With PET-OMat-S (machine-learned potential), we obtain for orthorhombic Ti6W5Al in Immm, No. 71 (+3% uniaxial strain parallel to [100]) an E_strain of 3.688 meV atom⁻¹ and a stress along the uniaxial loading direction (positive for tension) of 2.624 GPa. Calculations on tetragonal TaFeNi2 in P4/mmm, No. 123 with AM05 yield a DOS within ~0.2 eV of EF of 0.913 states/eV per atom, an avg. Fermi velocity vF of 1.850 10⁵ m/s, a spin polarization P close to the Fermi level of -70.54 % and a maximum spin magnetic moment on a single atom of 0.814 Bohr magnetons. Calculations on CrNi6Al in P4/mmm (on the lattice of CrNi6Sn) with PBEsol (remark: doubtful: a control may not isolate what it is meant to, or may not be quite as described) yield a maximum spin magnetic moment on a single atom of 1.605 Bohr magnetons. Calculations on orthorhombic SnTl2GeP4 in Fmm2, No. 42 with LAK yield a DOS within ~0.2 eV of EF of 0.185 states/eV per atom.